DFT results

HISS predicts that the C_O defect in monoclinic hafnium dioxide (space group No. 14) (oxygen site having 4 hafnium neighbours, mean distance 2.20 Å, excess of spin-up over spin-down worth 1 μB at charge -1 and 0 μB at charge -2) (remark: one charge is never the lowest (negative U)) has a generalized coordinate change ΔQ, charge states -1/-2 of 2.51 amu^½ Å and a max. atomic displacement, -1/-2 of 0.10 angstrom.